InAs, (110)-oriented surface, film 8.6 angstroms in thickness by MACE-MPA-0 (machine-learned potential) → surface energy 0.45 J/m² [measured: surface energy 0.43 J/m² (single crystal, (110) face, indentation)]
epsilon-Cu$_3$Sn (Pmmn), (100)-oriented surface, film 8.5 angstroms in thickness by PET-OMat-S (machine-learned potential) → surface energy 0.96 J/m²
PbSiGe2 (R3m), (11-20) surface, 12.7 Å film by PET-OMat-S (machine-learned potential) → surface energy 0.51 J/m²
rhombohedral Au$_4$Ag (R$\bar{3}$m), (10$\bar{1}$1)-oriented surface, film 5.0 angstroms in thickness by MACE-MPA-0 (machine-learned potential) → surface energy 0.79 J/m²